Calculated properties

SiFI2(ads) → SiFI(ads) + I(ads) on CoSi2(110) with mixed Co/Si termination
functional: rev-vdW-DF2
r(Si···I) of the scissile bond in the transition structure: 3.54 Å
magnitude of the imaginary frequency at the transition state in the rigid-slab approximation: 12 cm-1
net adsorbate charge at the transition state from Bader analysis: -0.09 e
ΔZPE‡ (forward): 0.00 eV